Relaxed structures from a DFT study of interstitial Fe in Al4Sb3As (P-43m)

They can include metastable forms and reference structures, such as a clean host or a free molecule. Learned potentials proposed many of the starting structures, and made any amorphous part.

A periodic cell (Al24As6FeSb18, net moment 4 μB), relaxed in HSE06:
49
Lattice="-6.0351 -6.0351 6.0351 -6.0351 6.0351 6.0351 -6.0351 0 -12.0703" pbc="T T T"
Sb -9.045 -0.012 -9.047
Al -7.48 1.453 -7.484
Sb -9.065 -3.008 -6.046
As -6.019 0.033 -6.049
Sb -9.04 3.019 -6.03
Al -10.642 -4.588 -4.606
Al -7.485 -1.425 -4.614
Al -10.628 1.46 -4.592
Al -4.578 1.47 -4.606
Sb -12.078 -3.012 -3.024
Fe -9.038 -3.02 -3.019
Sb -6.072 -3.025 -2.999
Sb -15.075 -0.006 -3.001
Sb -9.052 0.021 -3.014
Sb -3.027 0 -3.028
Sb -12.072 3.022 -3.013
Al -10.647 -1.427 -1.447
Al -4.603 -1.432 -1.448
Al -13.514 1.46 -1.438
Al -7.473 1.463 -1.438
Al -10.623 4.594 -1.447
Sb -9.03 -3.022 -0.037
As -12.085 0.033 0.021
As -6.023 0.02 0.007
Sb -9.064 3.02 0.002
Al -7.475 -1.434 1.434
Al -13.516 -1.44 1.452
Al -4.569 1.449 1.462
Al -10.637 1.462 1.459
Al -7.488 4.556 1.478
Sb -12.065 -3.012 3.012
Sb -6.048 -3.021 3.012
Sb -15.077 0.021 3.031
Sb -9.059 -0.006 3.01
Sb -6.035 2.997 3.03
Al -7.479 -4.616 4.581
Al -10.587 -1.48 4.592
Al -4.612 -1.434 4.581
Al -7.501 1.445 4.584
Al -4.584 4.567 4.58
Al -13.446 1.367 4.66
Sb -9.025 -3.037 6.039
As -6.043 0.012 6.034
Sb -9.081 3.012 6.027
As -6.045 5.991 6.019
As -12.014 -0.081 6.096
Al -7.484 -1.433 7.472
Al -10.608 1.434 7.507
Al -7.501 4.566 7.473

A periodic cell (Al24As6FeSb18, charge -1, net moment 3 μB), relaxed in HSE06 with forces of up to 0.10 eV/Å left:
49
Lattice="-6.0351 -6.0351 6.0351 -6.0351 6.0351 6.0351 -6.0351 0 -12.0703" pbc="T T T"
Sb -9.033 -0.008 -9.044
Al -7.457 1.478 -7.496
As -6.009 0.061 -6.055
Sb -9.08 -2.995 -6.043
Sb -9.041 3.006 -6.037
Al -10.615 -4.605 -4.602
Al -7.433 -1.465 -4.636
Al -10.611 1.443 -4.58
Al -4.571 1.488 -4.61
Sb -12.042 -3.005 -3.034
Fe -9.052 -2.995 -3.021
Sb -6.027 -3.001 -2.994
Sb -15.08 -0.007 -3.004
Sb -9.06 -0.044 -3.006
Sb -3.02 0.001 -3.036
Sb -12.068 3.013 -3.017
Sb -6.026 3.012 -3.017
Al -7.485 1.443 -1.454
Al -10.697 -1.426 -1.366
Al -4.574 -1.419 -1.429
Al -13.535 1.488 -1.435
Al -10.634 4.57 -1.434
Sb -9.028 -3 -0.021
As -6.018 0.019 0.007
Sb -9.055 3.009 -0.003
As -12.121 0.082 0.053
Al -7.458 -1.429 1.448
Al -13.515 -1.469 1.451
Al -4.565 1.44 1.462
Al -10.629 1.479 1.468
Al -7.476 4.565 1.466
Sb -6.04 -3.028 3.018
Sb -15.093 -0.032 3.025
Sb -9.062 -0.017 3.011
Sb -6.037 2.995 3.023
Al -7.478 -4.63 4.584
Al -10.597 -1.472 4.609
Al -4.616 -1.419 4.574
Al -13.503 1.431 4.582
Al -7.505 1.439 4.582
Al -4.591 4.563 4.573
Sb -9.022 -3.034 6.042
As -6.046 0.019 6.031
Sb -9.082 3.002 6.044
As -6.046 5.979 6.014
As -12.056 -0.056 6.056
Al -7.477 -1.428 7.475
Al -10.629 1.404 7.494
Al -7.502 4.565 7.469

A periodic cell (Al24As6FeSb18, charge -2, net moment 2 μB), relaxed in HSE06 with forces of up to 0.12 eV/Å left:
49
Lattice="-6.0351 -6.0351 6.0351 -6.0351 6.0351 6.0351 -6.0351 0 -12.0703" pbc="T T T"
Al -7.512 1.385 -7.572
As -6.026 0.011 -6.081
Sb -9.164 2.834 -6.142
Sb -9.063 -2.891 -6.042
Al -10.654 -4.686 -4.708
Al -7.48 -1.386 -4.603
Al -10.698 1.376 -4.603
Al -4.61 1.448 -4.598
Sb -12.071 -3.071 -3.085
Sb -3.039 -0.064 -3.093
Sb -6.101 3.033 -3.075
Sb -9.094 -0.018 -3.011
Sb -12.131 2.977 -3.024
Al -10.681 -1.492 -1.481
Al -4.606 -1.483 -1.494
Al -13.645 1.342 -1.506
Al -7.505 1.444 -1.478
Al -10.661 4.544 -1.481
Al -15.842 -0.636 -0.62
Sb -9.078 -3.016 -0.006
As -12.028 -0.019 0.004
As -6.063 -0.034 -0.046
As -0.142 -0.033 -0.039
Sb -9.051 3.021 -0.015
Fe -14.365 0.717 0.741
Al -13.689 -1.545 1.302
Al -7.505 -1.46 1.431
Al -10.599 1.431 1.423
Al -4.71 1.466 1.453
Al -7.409 4.453 1.499
Sb -3.074 -0.044 2.935
Sb -6.059 -3.069 2.979
Sb -9.053 -0.008 3.014
Sb -12.108 2.985 2.975
Sb -15.083 0.016 3.122
Sb -5.826 3.132 3.133
Al -7.554 -4.631 4.53
Al -10.656 -1.474 4.546
Al -4.643 -1.45 4.538
Al -7.413 1.501 4.458
Al -13.503 1.438 4.643
Sb -9.123 -3.083 5.977
As -12.086 -0.049 6.041
As -6.107 -0.036 5.989
Sb -9.071 2.959 5.956
Al -7.519 -1.531 7.409
Al -10.63 1.41 7.427
Al -7.539 4.526 7.438
Sb -9.108 -0.1 8.914

A periodic cell (Al24As6FeSb18, charge -4), relaxed in HSE06 with forces of up to 0.21 eV/Å left:
49
Lattice="-6.0351 -6.0351 6.0351 -6.0351 6.0351 6.0351 -6.0351 0 -12.0703" pbc="T T T"
Al -7.488 1.367 -7.577
Al -10.584 -1.524 -7.454
Sb -9.175 2.779 -6.159
As -5.983 0.027 -6.079
Sb -8.951 -2.917 -5.969
Al -10.582 -4.747 -4.739
Al -7.469 -1.314 -4.58
Al -10.705 1.361 -4.585
Al -4.613 1.485 -4.601
Sb -12.017 -3.102 -3.098
Sb -6.087 -3.033 -3.062
Sb -3.046 -0.05 -3.102
Sb -9.108 -0.006 -2.955
Sb -12.164 2.938 -2.993
Al -4.616 -1.481 -1.502
Al -13.721 1.272 -1.496
Al -7.513 1.477 -1.458
Al -10.639 4.584 -1.538
Al -10.76 -1.422 -1.421
Al -15.812 -0.648 -0.648
As -0.152 -0.061 -0.052
Sb -9.088 -2.957 0.005
As -6.052 -0.019 -0.037
As -12.085 0.064 0.046
Sb -9.066 3.065 -0.017
Fe -14.461 0.614 0.617
Al -13.766 -1.5 1.26
Al -10.594 1.445 1.417
Al -7.493 -1.447 1.461
Al -4.694 1.469 1.468
Al -7.411 4.463 1.489
Sb -12.186 -2.965 2.931
Sb -3.075 -0.067 2.949
Sb -6.026 -3.07 2.999
Sb -9.056 0.002 3.042
Sb -15.047 0.034 3.109
Sb -5.829 3.14 3.138
Al -7.547 -4.647 4.524
Al -10.68 -1.482 4.538
Al -7.405 1.501 4.477
Al -13.537 1.463 4.645
Sb -9.121 -3.093 5.959
As -6.08 -0.06 5.979
As -12.098 -0.036 6.028
Sb -9.071 2.971 5.96
Al -7.481 -1.568 7.388
Al -10.637 1.405 7.405
Al -7.525 4.512 7.451
Sb -9.121 -0.151 8.837

A periodic cell (Al24As6FeSb18, charge -4), relaxed in HSE06 with forces of up to 0.12 eV/Å left:
49
Lattice="-6.0351 -6.0351 6.0351 -6.0351 6.0351 6.0351 -6.0351 0 -12.0703" pbc="T T T"
Al -7.491 1.4 -7.569
As -6.024 0.025 -6.061
Sb -9.16 2.839 -6.146
Sb -9.009 -2.882 -6.039
Al -10.618 -4.711 -4.706
Al -7.48 -1.367 -4.582
Al -10.696 1.389 -4.595
Al -4.623 1.474 -4.592
Sb -12.043 -3.073 -3.101
Sb -3.047 -0.055 -3.093
Sb -9.107 -0.013 -2.994
Sb -12.156 2.96 -3.013
Al -10.69 -1.497 -1.458
Al -4.618 -1.472 -1.492
Al -13.665 1.299 -1.513
Al -7.515 1.463 -1.481
Al -10.691 4.528 -1.471
Al -15.805 -0.626 -0.63
Sb -9.071 -3.015 -0.001
As -0.131 -0.064 -0.047
As -12.027 0.009 0.005
As -6.065 -0.021 -0.043
Sb -9.062 3.027 -0.011
Fe -14.38 0.725 0.708
Al -13.72 -1.497 1.298
Al -7.497 -1.451 1.438
Al -10.594 1.431 1.422
Al -4.697 1.46 1.456
Al -7.418 4.467 1.486
Sb -12.161 -2.976 2.948
Sb -6.048 -3.073 2.977
Sb -3.072 -0.052 2.953
Sb -9.052 -0.003 3.027
Sb -12.121 2.971 2.972
Sb -5.848 3.133 3.12
Sb -15.109 -0.005 3.155
Al -7.533 -4.655 4.532
Al -10.66 -1.48 4.542
Al -7.418 1.501 4.471
Al -4.626 -1.48 4.556
Al -13.524 1.429 4.635
Sb -9.111 -3.093 5.962
As -12.081 -0.05 6.028
As -6.088 -0.037 5.978
Sb -9.081 2.972 5.955
Al -7.496 -1.541 7.385
Al -10.63 1.403 7.415
Al -7.538 4.525 7.443
Sb -9.118 -0.135 8.877

A periodic cell (Al24As6FeSb18, charge -3, net moment 1 μB), relaxed in HSE06 with forces of up to 0.19 eV/Å left:
49
Lattice="-6.0351 -6.0351 6.0351 -6.0351 6.0351 6.0351 -6.0351 0 -12.0703" pbc="T T T"
Al -7.503 1.394 -7.568
As -6.022 0.012 -6.078
Sb -9.152 2.843 -6.136
Sb -9.036 -2.896 -6.026
Al -10.646 -4.7 -4.705
Al -7.471 -1.371 -4.59
Al -10.7 1.387 -4.607
Al -4.627 1.453 -4.591
Sb -12.064 -3.072 -3.09
Sb -3.047 -0.056 -3.09
Sb -6.115 3.045 -3.071
Sb -9.093 -0.009 -3.013
Sb -12.135 2.976 -3.03
Al -10.658 -1.506 -1.486
Al -4.611 -1.473 -1.49
Al -13.635 1.314 -1.53
Al -7.513 1.451 -1.471
Al -10.671 4.531 -1.475
Al -15.849 -0.638 -0.652
Sb -9.072 -3.021 0.007
As -12.004 -0.025 -0.022
As -6.07 -0.032 -0.04
As -0.15 -0.029 -0.042
Sb -9.064 3.021 -0.001
Fe -14.358 0.723 0.711
Al -13.693 -1.515 1.306
Al -7.506 -1.454 1.444
Al -10.609 1.421 1.427
Al -4.702 1.458 1.454
Al -7.421 4.463 1.498
Sb -3.07 -0.046 2.945
Sb -6.052 -3.07 2.979
Sb -9.056 -0.002 3.025
Sb -12.117 2.983 2.986
Sb -15.102 0.015 3.134
Sb -5.843 3.125 3.125
Al -7.552 -4.628 4.529
Al -10.666 -1.471 4.543
Al -4.627 -1.471 4.546
Al -7.417 1.501 4.47
Al -13.512 1.427 4.646
Sb -9.125 -3.083 5.971
As -12.09 -0.052 6.039
As -6.093 -0.038 5.985
Sb -9.077 2.965 5.961
Al -7.507 -1.539 7.395
Al -10.636 1.41 7.42
Al -7.54 4.529 7.438
Sb -9.105 -0.107 8.888

A periodic cell (Al24As6FeSb18, charge +3, net moment 5 μB), relaxed in HSE06:
49
Lattice="-6.0351 -6.0351 6.0351 -6.0351 6.0351 6.0351 -6.0351 0 -12.0703" pbc="T T T"
Sb -9.024 -0.026 -9.051
Al -7.492 1.432 -7.479
As -5.975 0.029 -6.092
Sb -9.062 -3.034 -6.02
Sb -9.044 3.004 -6.027
Al -10.707 -4.688 -4.677
Al -7.395 -1.384 -4.682
Al -10.645 1.424 -4.63
Al -4.583 1.433 -4.58
Sb -12.033 -3.028 -3.029
Fe -9.032 -3.024 -3.035
Sb -15.066 -0.025 -3.007
Sb -9.04 -0.038 -3.027
Sb -3.014 -0.025 -3.05
Sb -12.055 3.006 -3.037
Sb -6.025 3.004 -3.018
Al -13.495 1.431 -1.475
Al -10.617 4.551 -1.458
Al -10.679 -1.392 -1.375
Al -4.578 -1.418 -1.43
Al -7.434 1.424 -1.424
Sb -9.014 -3.032 -0.032
As -12.1 0.026 0.033
As -5.995 0.012 0.011
Sb -9.036 3.005 -0.025
Al -13.493 -1.483 1.437
Al -7.42 -1.417 1.445
Al -10.587 1.43 1.425
Al -7.471 4.55 1.45
Al -4.553 1.451 1.468
Sb -6.022 -3.043 3.008
Sb -15.073 0.021 3.006
Sb -9.054 -0.027 2.997
Sb -12.084 3.007 3.005
Sb -6.023 2.998 3.007
Al -7.491 1.451 4.548
Al -7.499 -4.589 4.559
Al -10.576 -1.491 4.583
Al -4.622 -1.418 4.571
Al -4.571 4.549 4.564
Al -13.409 1.348 4.661
As -6.048 0.012 6.004
Sb -9.064 2.996 5.998
As -6.082 5.968 5.97
Sb -9.015 -3.039 6.052
As -11.995 -0.066 6.078
Al -7.464 -1.417 7.446
Al -10.579 1.446 7.493
Al -7.502 4.546 7.466

A periodic cell (Al24As6FeSb18, net moment 4 μB), relaxed in HSE06:
49
Lattice="-6.0351 -6.0351 6.0351 -6.0351 6.0351 6.0351 -6.0351 0 -12.0703" pbc="T T T"
Sb -9.036 -0.001 -9.05
Al -7.463 1.456 -7.487
Sb -9.08 -3.001 -6.051
As -6.033 0.018 -6.035
Sb -9.041 3.012 -6.037
Al -10.622 -4.612 -4.609
Al -7.481 -1.464 -4.592
Al -13.504 -1.438 -4.59
Al -10.622 1.452 -4.59
Al -4.576 1.466 -4.613
Sb -12.036 -3.004 -3.015
Fe -9.052 -3.02 -3.013
Sb -6.026 -3.011 -2.995
Sb -15.079 -0.009 -3.008
Sb -9.068 -0.011 -3.001
Sb -3.016 0.01 -3.035
Sb -12.075 3.018 -3.018
Al -7.474 1.452 -1.45
Al -10.687 -1.384 -1.385
Al -4.578 -1.418 -1.44
Al -13.531 1.47 -1.443
Al -10.639 4.576 -1.431
Sb -9.043 -3.007 -0.046
As -6.021 0.019 0.003
Sb -9.051 3.014 -0.002
As -12.118 0.061 0.054
Al -7.469 -1.442 1.428
Al -13.523 -1.46 1.461
Al -10.616 1.465 1.464
Al -4.569 1.45 1.46
Al -7.482 4.565 1.466
Sb -12.055 -3.019 3.014
Sb -6.041 -3.026 3.008
Sb -15.095 -0.015 3.034
Sb -9.054 -0.017 3.008
Sb -6.034 3 3.023
Al -7.478 -4.606 4.582
Al -10.592 -1.474 4.599
Al -4.613 -1.422 4.569
Al -13.471 1.4 4.6
Al -7.498 1.444 4.578
Al -4.585 4.566 4.58
Sb -9.024 -3.031 6.046
As -6.043 0.015 6.032
Sb -9.074 3.005 6.028
As -6.047 5.994 6.019
As -12.043 -0.052 6.065
Al -10.614 1.428 7.493
Al -7.502 4.565 7.472

A periodic cell (Al24As6FeSb18, charge -1, net moment 1 μB), relaxed in HSE06 with forces of up to 0.23 eV/Å left:
49
Lattice="-6.0351 -6.0351 6.0351 -6.0351 6.0351 6.0351 -6.0351 0 -12.0703" pbc="T T T"
Al -7.472 1.435 -7.499
Sb -9.046 -2.993 -6.043
As -6.021 0 -6.046
Sb -9.043 2.989 -6.039
Al -10.597 -4.62 -4.615
Al -13.509 -1.454 -4.581
Al -7.485 -1.427 -4.594
Al -10.621 1.435 -4.589
Al -4.577 1.45 -4.59
Sb -12.05 -3.035 -3.037
Sb -6.036 -3.006 -3.027
Sb -9.053 0.001 -3.011
Sb -3.021 -0.007 -3.024
Sb -12.07 3.024 -3.032
Sb -6.034 3.008 -3.023
Al -10.632 -1.451 -1.459
Al -13.513 1.451 -1.468
Al -10.621 4.585 -1.46
Al -4.588 -1.454 -1.448
Al -16.633 -1.424 -1.427
Al -7.486 1.458 -1.444
Sb -9.054 -3.01 -0.003
Fe -14.947 0.007 -0.013
As -12.062 0.002 -0.007
As -6.041 0.002 0.004
As -0.029 0.001 -0.009
Sb -9.051 3.023 0.003
Al -13.518 -1.449 1.448
Al -1.461 -1.448 1.444
Al -10.623 1.456 1.448
Al -4.594 1.461 1.449
Al -7.492 -1.455 1.452
Al -7.476 4.57 1.455
Sb -6.046 -3.011 3.029
Sb -15.074 0.003 3.038
Sb -9.063 -0.001 3.02
Sb -3.021 0.002 3.008
Sb -6.021 3.023 3.038
Al -7.508 -4.577 4.582
Al -10.631 -1.459 4.588
Al -4.587 -1.432 4.587
Al -13.507 1.471 4.591
Al -7.492 1.452 4.582
Sb -9.062 -3.009 6.037
As -12.075 0.003 6.038
As -6.045 0.001 6.035
Sb -9.063 3.013 6.033
Al -10.642 1.464 7.487
Sb -9.055 0.003 9.024

A periodic cell (Al24As6FeSb18, charge +2, net moment 4 μB), relaxed in DD-RSH-CAM:
49
Lattice="-6.0351 -6.0351 6.0351 -6.0351 6.0351 6.0351 -6.0351 0 -12.0703" pbc="T T T"
Sb -9.037 -0.023 -9.053
Al -7.493 1.429 -7.48
As -5.992 0.012 -6.079
Sb -9.063 -3.033 -6.031
Sb -9.043 3.008 -6.033
Al -10.706 -4.687 -4.673
Al -7.422 -1.401 -4.639
Al -10.641 1.439 -4.623
Al -4.58 1.435 -4.593
Sb -12.06 -3.032 -3.032
Fe -9.04 -3.03 -3.027
Sb -15.066 -0.015 -3.011
Sb -9.04 0.009 -3.027
Sb -3.011 -0.014 -3.045
Sb -12.061 3.008 -3.032
Al -13.498 1.436 -1.464
Al -10.612 4.556 -1.46
Al -10.659 -1.395 -1.413
Al -4.57 -1.429 -1.441
Al -7.436 1.439 -1.434
Sb -9.017 -3.03 -0.027
As -12.089 0.014 0.026
As -6.002 0.004 -0.001
Sb -9.034 3.007 -0.022
Al -13.501 -1.479 1.442
Al -7.435 -1.434 1.434
Al -10.584 1.43 1.425
Al -4.56 1.445 1.458
Al -7.475 4.552 1.454
Sb -12.051 -3.028 3.011
Sb -6.021 -3.03 3.007
Sb -15.074 0.002 3.007
Sb -9.04 -0.023 2.996
Sb -12.05 3.002 3.013
Sb -6.022 2.997 3.007
Al -7.493 -4.584 4.558
Al -10.572 -1.487 4.576
Al -4.607 -1.433 4.579
Al -7.483 1.445 4.557
Al -4.567 4.552 4.561
Al -13.406 1.35 4.65
Sb -9.023 -3.037 6.048
As -6.041 0.004 6.015
Sb -9.055 2.999 6.003
As -6.081 5.967 5.973
As -11.997 -0.069 6.076
Al -7.471 -1.431 7.456
Al -10.584 1.45 7.492
Al -7.505 4.548 7.474

A periodic cell (Al24As6FeSb18, charge +1, net moment 3 μB), relaxed in DD-RSH-CAM with forces of up to 0.12 eV/Å left:
49
Lattice="-6.0351 -6.0351 6.0351 -6.0351 6.0351 6.0351 -6.0351 0 -12.0703" pbc="T T T"
Sb -9.041 -0.023 -9.059
Al -7.487 1.418 -7.478
Al -10.606 4.568 -7.495
Sb -9.044 -3.037 -6.074
As -6.017 -0.012 -6.048
Sb -9.042 3.003 -6.04
Al -10.636 -4.607 -4.619
Al -7.477 -1.445 -4.619
Al -10.628 1.437 -4.615
Al -4.571 1.433 -4.604
Sb -12.083 -3.034 -3.017
Fe -9.035 -3.029 -3.022
Sb -15.071 -0.02 -3.024
Sb -9.039 0.017 -3.02
Sb -3.004 -0.009 -3.033
Sb -12.058 3.005 -3.034
Al -10.649 -1.423 -1.453
Al -4.577 -1.441 -1.451
Al -13.494 1.426 -1.474
Al -7.445 1.448 -1.442
Al -10.621 4.56 -1.45
Sb -9.027 -3.035 -0.041
As -12.072 -0.003 0.008
As -6.011 0.001 -0.003
Sb -9.041 3.004 -0.01
Al -13.501 -1.476 1.437
Al -7.454 -1.453 1.421
Al -10.606 1.433 1.435
Al -4.562 1.446 1.451
Al -7.475 4.558 1.453
Sb -12.046 -3.031 3.003
Sb -6.026 -3.028 3.002
Sb -15.072 -0.014 3.016
Sb -9.039 -0.021 2.992
Sb -12.065 3 3.018
Sb -6.018 3.004 3.011
Al -7.472 -4.591 4.574
Al -10.583 -1.479 4.572
Al -4.6 -1.446 4.574
Al -13.437 1.361 4.625
Al -7.482 1.444 4.56
Sb -9.028 -3.033 6.035
As -6.036 0 6.015
Sb -9.046 3.009 6.01
As -6.034 6.01 6.017
As -12.012 -0.054 6.065
Al -7.468 -1.447 7.46
Al -10.589 1.453 7.486
Al -7.483 4.564 7.471

A periodic cell (Al24As6FeSb18, net moment 2 μB), relaxed in DD-RSH-CAM:
49
Lattice="-6.0351 -6.0351 6.0351 -6.0351 6.0351 6.0351 -6.0351 0 -12.0703" pbc="T T T"
Sb -9.041 -0.004 -9.049
Al -7.468 1.457 -7.489
Sb -9.075 -3.004 -6.056
As -6.022 0.031 -6.044
Sb -9.042 3.007 -6.037
Al -10.631 -4.622 -4.622
Al -7.449 -1.459 -4.62
Al -13.507 -1.434 -4.594
Al -10.619 1.441 -4.591
Al -4.576 1.464 -4.601
Sb -12.046 -3.008 -3.02
Fe -9.053 -3.012 -3.023
Sb -6.011 -3.007 -2.999
Sb -15.083 -0.01 -3.011
Sb -9.063 -0.022 -3.003
Sb -3.016 0.004 -3.028
Sb -12.064 3.01 -3.016
Sb -6.025 3.01 -3.02
Al -10.697 -1.394 -1.367
Al -4.574 -1.418 -1.428
Al -7.473 1.441 -1.446
Al -13.531 1.467 -1.449
Al -10.635 4.572 -1.432
Sb -9.043 -3.006 -0.023
As -6.018 0.018 0.01
Sb -9.052 3.008 -0.005
As -12.122 0.064 0.055
Al -7.463 -1.436 1.437
Al -13.52 -1.469 1.457
Al -10.613 1.46 1.464
Al -4.569 1.454 1.461
Al -7.483 4.569 1.461
Sb -6.038 -3.017 3.015
Sb -15.095 -0.026 3.026
Sb -9.052 -0.019 3.012
Sb -6.037 3.006 3.022
Al -7.481 -4.6 4.582
Al -10.603 -1.468 4.598
Al -4.614 -1.419 4.576
Al -13.48 1.413 4.595
Al -7.5 1.449 4.581
Al -4.585 4.567 4.58
Sb -9.029 -3.022 6.042
As -6.047 0.017 6.03
Sb -9.071 3.011 6.041
As -6.054 5.992 6.014
As -12.051 -0.043 6.058
Al -10.622 1.431 7.494
Al -7.496 4.567 7.481

A periodic cell (Al24As6FeSb18, net moment 4 μB), relaxed in DD-RSH-CAM:
49
Lattice="-6.0351 -6.0351 6.0351 -6.0351 6.0351 6.0351 -6.0351 0 -12.0703" pbc="T T T"
Sb -9.036 -0.025 -9.045
Al -7.471 1.493 -7.525
As -5.956 0.13 -6.115
Sb -9.089 -2.988 -5.99
Sb -9.032 3.015 -6.025
Al -10.722 -4.693 -4.679
Al -7.379 -1.342 -4.699
Al -13.501 -1.422 -4.597
Al -10.618 1.451 -4.582
Sb -12.024 -2.996 -3.039
Fe -9.053 -3.025 -3.016
Sb -6.085 -2.994 -2.993
Sb -15.064 -0.007 -2.99
Sb -9.056 -0.025 -3.012
Sb -3.036 -0.011 -3.046
Sb -12.075 3.02 -3.012
Al -10.62 4.591 -1.455
Al -4.603 -1.423 -1.438
Al -13.552 1.509 -1.421
Al -7.484 1.45 -1.449
Al -10.732 -1.349 -1.325
Sb -9.014 -2.991 -0.04
As -6.019 0.027 0.002
Sb -9.068 3.015 -0.005
As -12.148 0.132 0.087
Al -10.584 -4.526 1.425
Al -7.449 -1.425 1.441
Al -13.521 -1.439 1.464
Al -4.558 1.433 1.457
Al -10.632 1.495 1.493
Al -7.482 4.532 1.484
Sb -12.066 -3.015 3.014
Sb -6.035 -3.028 3.019
Sb -15.091 0.019 3.026
Sb -9.062 -0.022 3.009
Sb -6.034 2.963 3.021
Al -7.488 -4.634 4.558
Al -10.568 -1.506 4.606
Al -4.616 -1.424 4.596
Al -7.51 1.437 4.584
Al -4.579 4.531 4.552
Al -13.418 1.337 4.694
As -6.103 5.904 5.948
Sb -8.997 -3.051 6.049
As -6.046 0.027 6.034
Sb -9.107 2.989 6.025
As -11.987 -0.134 6.122
Al -10.611 1.406 7.515
Al -7.527 4.531 7.462

A periodic cell (Al24As6FeSb18, charge -1, net moment 3 μB), relaxed in DD-RSH-CAM:
49
Lattice="-6.0351 -6.0351 6.0351 -6.0351 6.0351 6.0351 -6.0351 0 -12.0703" pbc="T T T"
Sb -9.032 -0.003 -9.047
Al -7.45 1.476 -7.499
As -6.013 0.058 -6.052
Sb -9.085 -2.994 -6.049
Sb -9.036 3.005 -6.04
Al -10.626 -4.623 -4.621
Al -7.441 -1.461 -4.628
Al -13.506 -1.428 -4.595
Al -10.611 1.447 -4.584
Al -4.569 1.488 -4.618
Sb -12.034 -3.002 -3.033
Fe -9.056 -3.01 -3.018
Sb -6.02 -3 -2.99
Sb -15.079 -0.01 -3.005
Sb -9.065 -0.031 -3
Sb -3.019 0.007 -3.037
Sb -12.066 3.013 -3.016
Al -7.48 1.447 -1.454
Al -10.71 -1.396 -1.353
Al -4.572 -1.412 -1.429
Al -13.539 1.491 -1.436
Al -10.637 4.573 -1.43
Sb -9.03 -2.997 -0.031
As -6.016 0.021 0.007
Sb -9.055 3.009 -0.003
As -12.134 0.096 0.067
Al -7.459 -1.43 1.441
Al -13.518 -1.468 1.455
Al -4.566 1.442 1.46
Al -10.626 1.479 1.473
Al -7.478 4.562 1.469
Sb -12.057 -3.024 3.014
Sb -6.04 -3.024 3.016
Sb -15.095 -0.035 3.025
Sb -9.059 -0.02 3.011
Sb -6.039 2.992 3.024
Al -7.476 -4.628 4.583
Al -10.592 -1.478 4.609
Al -4.618 -1.413 4.57
Al -13.485 1.413 4.591
Al -7.506 1.439 4.584
Al -4.588 4.558 4.571
Sb -9.017 -3.033 6.044
As -6.046 0.021 6.03
Sb -9.086 3.002 6.044
As -6.054 5.965 6.005
As -12.048 -0.07 6.063
Al -10.63 1.403 7.496
Al -7.505 4.56 7.471

A periodic cell (Al24As6FeSb18, charge -2, net moment 2 μB), relaxed in DD-RSH-CAM with forces of up to 0.11 eV/Å left:
49
Lattice="-6.0351 -6.0351 6.0351 -6.0351 6.0351 6.0351 -6.0351 0 -12.0703" pbc="T T T"
Al -7.501 1.397 -7.578
Sb -9.067 -2.875 -6.092
As -6.042 0.032 -6.064
Sb -9.151 2.845 -6.14
Al -10.663 -4.676 -4.692
Al -7.495 -1.386 -4.605
Al -10.691 1.374 -4.616
Al -4.597 1.444 -4.6
Sb -12.068 -3.06 -3.089
Sb -3.039 -0.075 -3.088
Sb -12.101 3.004 -3.069
Sb -9.099 -0.006 -3.008
Sb -6.059 2.999 -3.033
Al -13.642 1.41 -1.61
Al -10.662 -1.511 -1.486
Al -4.617 -1.479 -1.49
Al -7.503 1.43 -1.462
Al -10.699 4.504 -1.41
Al -15.888 -0.675 -0.67
Sb -9.074 -3.025 -0.013
As -12.028 0.004 -0.013
As -6.06 -0.042 -0.033
As -0.132 -0.031 -0.041
Sb -9.036 3.011 0.001
Fe -14.26 0.77 0.791
Al -13.67 -1.63 1.384
Al -7.507 -1.457 1.43
Al -10.6 1.44 1.432
Al -4.715 1.465 1.462
Al -7.401 4.462 1.508
Sb -3.067 -0.034 2.933
Sb -6.069 -3.064 2.973
Sb -9.055 -0.012 3.012
Sb -12.126 2.984 2.968
Sb -5.819 3.147 3.148
Sb -15.125 -0.053 3.159
Al -7.552 -4.634 4.523
Al -4.676 -1.417 4.508
Al -7.421 1.505 4.452
Al -10.639 -1.464 4.565
Al -13.517 1.424 4.622
Sb -9.119 -3.091 5.985
As -12.094 -0.055 6.033
As -6.117 -0.026 5.986
Sb -9.082 2.96 5.953
Al -7.519 -1.531 7.397
Al -10.649 1.411 7.419
Al -7.552 4.534 7.42
Sb -9.118 -0.104 8.907

A periodic cell (Al24As6FeSb18, charge -4), relaxed in DD-RSH-CAM with forces of up to 0.21 eV/Å left:
49
Lattice="-6.0351 -6.0351 6.0351 -6.0351 6.0351 6.0351 -6.0351 0 -12.0703" pbc="T T T"
Al -7.49 1.434 -7.565
Sb -9.05 -2.892 -6.094
As -6.039 0.04 -6.061
Sb -9.148 2.876 -6.139
Al -10.607 -4.684 -4.714
Al -7.503 -1.396 -4.609
Al -10.678 1.409 -4.599
Al -4.617 1.471 -4.607
Sb -12.04 -3.08 -3.116
Sb -3.046 -0.064 -3.1
Sb -6.104 3.027 -3.058
Sb -9.112 -0.02 -2.994
Sb -12.14 2.954 -3.02
Al -10.704 -1.511 -1.463
Al -4.62 -1.464 -1.494
Al -13.67 1.342 -1.516
Al -7.516 1.431 -1.472
Al -10.699 4.506 -1.439
Al -15.815 -0.598 -0.633
Sb -9.072 -3.021 -0.032
As -0.119 -0.053 -0.046
As -12.052 0.013 0.019
As -6.052 -0.04 -0.037
Sb -9.06 3.011 -0.004
Fe -14.313 0.778 0.759
Al -13.671 -1.523 1.35
Al -7.501 -1.45 1.423
Al -10.617 1.431 1.437
Al -4.708 1.453 1.471
Al -7.412 4.464 1.5
Sb -3.057 -0.031 2.945
Sb -6.059 -3.069 2.968
Sb -9.053 -0.023 3.018
Sb -12.144 2.975 2.97
Sb -15.122 -0.051 3.134
Sb -5.829 3.151 3.144
Al -7.533 -4.662 4.529
Al -4.658 -1.436 4.518
Al -7.416 1.496 4.46
Al -10.649 -1.477 4.556
Al -13.531 1.39 4.608
Sb -9.109 -3.096 5.977
As -12.088 -0.073 6.03
As -6.096 -0.012 5.983
Sb -9.084 2.976 5.959
Al -7.499 -1.536 7.382
Al -10.632 1.383 7.415
Al -7.534 4.525 7.436
Sb -9.115 -0.132 8.892
